Calculated properties

1. FePdSi₄ (iron palladium silicide) in R-3m: WC DOS within ~0.2 eV of E_F 0.337 states/eV per atom